First-principles data

TmVO4 in I41/amd | DFT-r2SCAN | modulus of rigidity (G): 59 GPa | Young's modulus: 156 GPa
Sc3Hf2Sb3 in P63/mcm | DFT-r2SCAN | modulus of rigidity (G): 51 GPa | Young's modulus: 129 GPa
cubic perovskite KOsO3 | DFT-r2SCAN | crystallographic density D_x: 7.81 g/cc | formation energy with respect to competing phases: 43 meV/atom | cohesive energy: 4.93 eV/atom
Tb2MgNi2 in P4/mbm | Meep, on r2SCAN+rVV10 | extinction ratio of the wire-grid polariser at a wavelength of 365 nm: 23.4 dB | 365 nm transmittance as a wire-grid polarizer: 68 %
Cu4HfSe4 in P-43m, temperature: 600, bands: hse06, carriers: electrons, doping: 19 | perturbation theory (r2SCAN) | high-frequency dielectric constant used as input to AMSET: 8.1
AgCuZnSiTe4 in I-4 | Boltzmann equation in r2SCAN | κ_L anisotropy (max/min) at 300 K from the r²SCAN phonon BTE: 1.22 | smallest eigenvalue of the κ_L tensor at 300 K (r2SCAN-BTE): 2.46 W m-1 K-1 | mean fractional phonon linewidth ⟨Γ/ω⟩ at T = 300 K from r²SCAN: 1.9 % | directionally averaged lattice thermal conductivity κ_L at 300 K from the r2SCAN phonon BTE: 2.83 W m-1 K-1
Zn2GeSiAs4 in I-4 | DFT-HSE06 | net magnetization: 0.00 Bohr magnetons per atom
Si2Se in Pmmn | r2SCAN+rVV10 | modulus of rigidity (G): 32 GPa | Young's modulus: 76 GPa
Ga4SnSb2Se in I-42m, (102) surface | r2SCAN+rVV10 | valence band maximum below the vacuum level: 4.83 eV
n = 2 Ruddlesden–Popper Sr3Ti2O7 | DFT-HSE06 | aa component of the lattice thermal conductivity tensor at 300 K (phonon Boltzmann equation, DFT-HSE06): 5.34 W m-1 K-1 | lattice thermal conductivity κ_b at 300 K from HSE06 BTE calculations: 5.34 W m-1 K-1 | κ_L along c at 300 K (HSE06, phonon BTE): 2.62 W m-1 K-1 | Λ_50 at 300 K (phonon BTE, HSE06): 2.7 nm | mean phonon thermal conductivity κ_ph at 300 K for isotopically pure material (Boltzmann transport, HSE06): 4.44 W m-1 K-1 | four-phonon scattering fraction for heat-carrying phonons at 300 K (BTE, HSE06): 15.7 %
PrSmS3 in R-3 | r2SCAN+rVV10 (remark: 4f levels left out) | theoretical band gap: 2.78 eV
Cu2ZnSnTe2Se2 in C2, (120) surface | r2SCAN+rVV10 | γ_surf: 0.53 J/m^2